Calculated properties

Formula & Space group & Case & Theory & Remark & Result & experimental value \\
\hline
ordered K0.5Rb0.5CoF3 & Fm-3m, No. 225 & - & PET-OMat-S (machine-learned potential) & without LO-TO splitting & ω$_{max}$(Γ) 480 cm-1 & - \\
TiO2 & P42/nmc & at 8 GPa & PBEsol & - & CBM effective mass 0.65 mₑ & TiO2 (anatase, I41/amd) at ambient pressure: electron mass = 1 m_e (smallest effective mass, slightly oxygen-deficient) \\
CSi$_{7}$Sn$_{2}$ & P1, no. 1 & -2.4% (001) biaxial strain & PW91 & - & computed band-gap energy 0.0 eV & - \\
O$_{9}$Pb$_{3}$Ti$_{2}$Zr & P4mm, no. 99 & - & PBEsol & - & atomic volume 13 Å^3/atom & - \\
HgMgSe2 & R3m & - & PBE & doubtful: it includes the strain energy of another functional's geometry & energy difference ΔE with respect to the P3m1 phase 8.18 meV per atom & - \\
copper antimony ditelluride & R$\bar{3}$m, no. 166 & - & SevenNet-0 (machine-learned potential) & - & atomic volume 26 Å^3/atom & - \\
theta-Ga2Cu & P4/mmm & on the lattice of Al2Cu & PBEsol & - & mean distance to the closest neighbouring atom 2.491 angstrom; mean distance between the gallium site and the 4 closest atoms 2.491 angstrom & - \\
Hf$_{2}$O$_{8}$SiSn & I$\bar{4}$m2, no. 119 & - & LAK & - & CBM effective mass 0.58 mₑ & - \\